{"compound": "Pt2NiGe (platinum nickel germanide)", "space_group": "Fmmm", "system": "r²SCAN geometry, a < b < c setting", "method": "LAK + Boltzmann transport with a constant relaxation time", "remark": "the same calculation in r2SCAN missed its lab check on Hall coefficients for a constant mean free path; the mean Hall coefficient's sign depends on the scattering that is assumed", "ordinary Hall coefficient R0 at 295 K in a weak field parallel to a (negative for electron-like carriers) [×10⁻¹⁰ m³/C]": 9.03, "ordinary Hall effect (OHE) coefficient in a weak b-axis magnetic field at 295 K (negative for electrons) [×10⁻¹⁰ m³/C]": 5.06, "low-field ordinary Hall coeff. (295 K, B ∥ c, n-type negative) [×10⁻¹⁰ m³/C]": -5.75, "direction-averaged initial slope dρ_H/dB of the ordinary Hall resistivity at 295 K (negative if electron-like) [×10⁻¹⁰ m³/C]": 2.78}
{"compound": "gaseous Pt(MeCp)Me3", "method": "ωB97M-V//PBE0-D3(BJ)", "ground-state spin multiplicity (2S+1)": 1}
{"compound": "polar o-phase (Pca21) Hf0.5Zr0.5O2 (100) film with 6 layers of metal ions and vacuum on both sides", "system": "P ∥ c, alternating Hf/Zr planes, 1 HCl(ads)/26 Å² on each face", "method": "HSE06 on r²SCAN+rVV10 geometries", "remark": "not checked against measurements; sensitive to the arrangement of H; the k-mesh can miss a band edge", "electron affinity from the bulk CBM at the positive polar surface [eV]": 3.47, "Eea relative to the bulk conduction-band edge (negatively polarised face) [eV]": 3.70}
{"compound": "W2OsB2", "space_group": "Pnnm", "system": "r2SCAN structure, axes c < a < b", "method": "r²SCAN + Boltzmann transport with a constant mean free path", "remark": "this method missed its lab check; the mean Hall coefficient's sign depends on the scattering that is assumed; the bands' parts of the mean Hall coefficient nearly cancel, so unequal scattering could change even its sign", "ordinary Hall coefficient R0 at 295 K in a weak field parallel to a (negative for electron-like carriers) [×10⁻¹⁰ m³/C]": 0.456, "ordinary Hall effect (OHE) coefficient in a weak b-axis magnetic field at 295 K (negative for electrons) [×10⁻¹⁰ m³/C]": 1.07, "low-field ordinary Hall coeff. (295 K, B ∥ c, n-type negative) [×10⁻¹⁰ m³/C]": 0.000, "direction-averaged initial slope dρ_H/dB of the ordinary Hall resistivity at 295 K (negative if electron-like) [×10⁻¹⁰ m³/C]": 0.509}
{"compound": "porous low-k organosilicate glass (SiCOH) with two methyl groups per three Si atoms (simulated as Si27C18O45H54)", "system": "one N2 molecule, most stable site in a single supercell, center 2.84 Å from the nearest unperturbed host atom, shortest guest–host distance d(N–H) = 2.73 Å", "method": "r²SCAN on r²SCAN+rVV10 geometries", "remark": "not checked against measurements; the glass is a bond-switching model", "E_sol (vs. free gas, < 0 if bound) [eV]": -0.04}
{"compound": "Re", "space_group": "P63/mmc", "system": "dissolved Ru", "method": "r2SCAN", "remark": "this method missed its lab check on differences between solutes", "equilibrium activation energy for diffusion by the vacancy mechanism, relative to its most stable site [eV]": 5.15}
{"compound": "Co at the (10-12)[1-210] symmetric tilt grain boundary in hcp Ru", "system": "1.46 solute atoms per nm²", "method": "r2SCAN", "remark": "this method missed its lab check", "energy change on moving the solute from its most stable bulk Ru site to the most stable segregation site (negative if bound) [eV]": -0.55}
{"compound": "sublimation Cu(O2CtBu)(s) → Cu(O2CtBu)(g)", "system": "chain structure, P-1, Z = 10 (primitive cell)", "method": "PBE0-D4//rev-vdW-DF2", "remark": "the same calculation in rev-vdW-DF2 missed its lab check on differences between like compounds", "ΔE_sub (static, no vibrations) [kJ mol⁻¹]": 259.4, "ΔH_subl at 298 K (est., static energy less 2RT) [kJ mol⁻¹]": 254.5, "D4 term of the sublimation energy excluding zero-point and thermal effects [kJ mol⁻¹]": 69.3}
{"compound": "gas-phase reaction ScCp2(NCO) → ScCp2 + NCO", "method": "ωB97M(2)//PBE0-D3(BJ)", "remark": "not checked against measurements", "bond dissociation enthalpy (BDE) at 298 K [kJ mol⁻¹]": 502.3}
{"compound": "rutile TiO2", "space_group": "P42/mnm", "system": "Cu on Ti's site, charge +2, spin 5/2, about C1 symmetry, nucleus: Ti with 6 O at 1.82 to 2.13 Å, 3.19 Å from the atom with the most spin", "method": "HSE06", "remark": "not checked against measurements; a lower, rearranged state exists", "⁴⁷Ti quadrupolar coupling constant [MHz]": 20.0, "quadrupolar asymmetry parameter ηQ": 0.69}
{"compound": "Fe_Ti at the 180° (100) domain wall in tetragonal BaTiO3", "system": "a and b fixed to the SrTiO3 lattice, q = -1, defect site (0.5, 0.5, 0.5) in the paraelectric reference cell, 65 Å² of wall per defect", "method": "r²SCAN+rVV10", "remark": "not checked against measurements; uncorrected for its images' field, which can attract the wall", "defect–domain-wall binding energy (positive = attractive) [eV]": 0.010, "unsigned energy difference of the defect between the two domains [eV]": 0.000}
{"compound": "non-crystalline In–Ga–Zn oxide with [In]:[Ga]:[Zn] = 1:3:6", "system": "O atom (bonded to 4 Zn; 3.22 Å from the defect) at an O vacancy (charge +2; the missing O was bonded to 2 Ga and 1 Zn; nearest metals Ga at 1.8 Å, Zn at 2.0 Å, Ga at 2.7 Å, Zn at 3.0 Å and Zn at 3.5 Å)", "method": "HSE06 on r²SCAN geometries", "remark": "such values missed their lab check; a learned potential made the glass; includes a lasting rearrangement of the glass", "¹⁷O quadrupole coupling constant (C_Q) [MHz]": 1.61}
{"compound": "polar o-phase (Pca21) ZrO2 (010) film with 8 layers of metal ions and vacuum on both sides", "system": "polar axis: c, adsorbed H2O: 2 per face, cell area: 27 Å²", "method": "PBEsol on r²SCAN+rVV10 geometries", "remark": "not checked against measurements", "E − E_ref (ref.: bulk monoclinic P21/c with isolated H2O at 0 K) [meV per cation]": 16.0, "energy of the uncleaved crystal above the bulk monoclinic phase (space group P21/c) [meV per cation]": 52.3}
{"compound": "polar orthorhombic (Pca21) ZrO2 with Ti on 6.25% of the cation sites", "system": "clamped to the polar phase's (111) plane at -2% biaxial strain, in its own lowest orientation, one quasi-random Zr30Ti2O64 cell", "method": "r²SCAN+rVV10", "effective CN of Ti": 6.2, "average bond length of Ti [Å]": 2.017, "effective CN of Zr": 6.8, "average bond length of Zr [Å]": 2.130, "effective CN of O": 3.4, "average bond length of O [Å]": 2.120}
{"compound": "non-crystalline In–Ga–Zn oxide with [In]:[Ga]:[Zn] = 1:1:4", "system": "Zn atom (bonded to 4 O; 3.17 Å from the defect) at an O vacancy holding one H (charge -1; as H on metal; the missing O was bonded to 4 Zn; nearest metals Zn at 1.1 Å, Zn at 1.6 Å, Zn at 2.2 Å, Zn at 3.2 Å and Zn at 3.3 Å)", "method": "HSE06 on r²SCAN geometries", "remark": "such values missed their lab check; a learned potential made the glass; metals trap two of the electrons, and in HSE06 such forms are almost never as stable as charge +1; includes a lasting rearrangement of the glass", "nuclear quadrupole coupling constant C_Q of ⁶⁷Zn [MHz]": 36.1}
{"compound": "one W atom on a free-standing graphene membrane with a F-terminated nanopore made by removing one six-membered ring, with 6 rim atoms bearing one F each", "method": "rev-vdW-DF2 on r²SCAN+rVV10 geometries", "remark": "not checked against measurements; a trap on the path costs more to leave; the highest hop lies on one face, not in the crossing; assumes that the spin changes freely", "activation energy for penetration of the sheet from the site where it lands [eV]": 1.82}
{"compound": "one zirconium atom on an unsupported, defect-free monolayer of GaS", "method": "HSE06+rVV10 on r²SCAN+rVV10 geometries", "remark": "the same calculation in r2SCAN+rVV10 missed its lab check; the atom pulls one of the sheet's from its place; a lower state that displaces an atom of the sheet isn't counted", "E_ads at the most favorable site, referenced to the isolated atom, positive for binding [eV]": 3.27}
{"compound": "bare (110) face of tungsten", "system": "reaction HfCl4 → HfCl3* + Cl* at a full inhibitor layer of butylphosphonic acid (bound by BuPO3H2 → PC4H10O3* + ½ H2; 5.4 per nm²), less one molecule per cell,, 1.48 nm² of surface per supercell", "method": "r²SCAN+rVV10", "remark": "the inhibitors move aside, over an unknown barrier; the reference layer relaxed to a lower form", "Bader charge of the reacting Hf atom at the transition state [e]": 2.12, "Bader charge of the reacting Cl atom at the transition state [e]": -0.62}
{"compound": "gas-phase ion-pair formation e⁻ + SiMe2(OSiMe3)2 → (CH3)2SiOSi(CH3)2OSi(CH3)3⁺ + CH3⁻ + e⁻", "system": "parent molecule: octamethyltrisiloxane", "method": "ωB97M-V//ωB97X-D3(BJ)", "remark": "not checked against measurements", "0 K thermochemical limit for the reaction [eV]": 9.46}
{"compound": "InGaZnO4 in the amorphous phase", "system": "Zn atom (bonded to 4 O; to 5 O without the defect; 2.49 Å from the defect) at an O vacancy holding one H (charge +1; as H on metal; the missing O was bonded to 2 In and 2 Zn; nearest metals Zn at 1.9 Å, In at 2.0 Å, In at 2.4 Å, Zn at 2.5 Å and Zn at 3.8 Å)", "method": "LAK on r²SCAN geometries", "remark": "such values missed their lab check; a learned potential made the glass", "nuclear quadrupole coupling constant C_Q of ⁶⁷Zn [MHz]": -33.3}
{"compound": "extra O atom at an interstitial site in a stack of monoclinic HfO2(010) between Pt(111) electrodes", "system": "at interface 2, 1.9 Å away from the last atomic plane of the electrode, 9.4×10¹³ cm⁻²", "method": "r2SCAN", "remark": "one site in one model; not checked against measurements", "E_f at the electrode's EF (O2 molecule reference) [eV]": -2.73}
{"compound": "Si–Si scission by HF2⁻(aq) at SiH(OH)-Si in a Si(100) cluster model (edge site, H-terminated Si10 cage)", "system": "3 extra explicit H2O, [etchant] = 1 M, associative pathway", "method": "ωB97M-V/C-PCM//B3LYP-D4", "remark": "this method missed its lab check", "ΔG of the reactant complex vs. separated reactants (25 °C) [kJ mol⁻¹]": 22.0, "free energy of activation from the separated reactants to the first transition state at 25 °C (Si–F bond formation with 2 hydrogen transfers) [kJ mol⁻¹]": 53.3, "G(first intermediate, adduct) − G(separated reactants) at 25 °C [kJ mol⁻¹]": 38.1, "Gibbs free energy of the second intermediate (bond cleaved, new group on the central atom) relative to the separated reactants at 25 °C [kJ mol⁻¹]": 36.2, "ΔG(separated reactants → H-transfer TS3) at 25 °C [kJ mol⁻¹]": 46.6, "ΔG of the product complex vs. separated reactants (25 °C) [kJ mol⁻¹]": -84.5}
{"compound": "Cu_4 on Si(111) terminated with 1 ML CH3, counted as one CH3 per top Si atom", "system": "lowest-energy geometry found, no chemical reaction with the support", "method": "rev-vdW-DF2", "remark": "the same calculation in r2SCAN+rVV10 missed its lab check; an atom lies within the surface; may include a change of the surface itself; includes the cost of raising sunken adatoms to the surface", "E_(N−1) + E1 − EN (adsorbed clusters and isolated adatom) [eV]": 0.87}
{"compound": "amorphous SiO2 with 4.1 OH per nm²", "system": "band of the antisymmetric deformation of CH3 bonded to Si (6 modes per cell) at the reacting site after the step O-H* + SiMe3(OEt) → O-SiMe3* + EtOH, 1.5 nm² cell", "method": "rev-vdW-DF2", "remark": "not checked against measurements; one small patch, and a learned potential made the glass; the product may have lower forms", "IR intensity per cell with the field normal to the surface [km/mol]": 6.6}